First-principles data

CoSn2 in I4/mcm / r²SCAN / E_f: 0.11 eV/atom
NiPt2Mg in No. 65, +6.75% shear deformation between [010] and [100] / mBEEF / density of electronic states g(E) within roughly 0.2 eV on either side of the Fermi level: 0.549 states/eV per atom / mean Fermi velocity ⟨v_F⟩: 4.802 10⁵ m/s / spin polarization near E_F: -37.37 % / largest local magnetic moment (spin contribution): 0.904 Bohr magnetons / strain energy per atom: 25.20 meV per atom / shear component of the stress tensor: 8.266 GPa